Computed values

At the r2SCAN meta-GGA level, Rh interstitial in a-Ti37Al27C36 (relaxed from the largest voids, site-averaged) (remark: a learned potential made the glass) shows a magnetic moment of Rh (at the easiest hop's saddle) of 0.0 μB and a distance from Rh to its nearest atom (at the easiest hop's saddle) of 2.32 Å.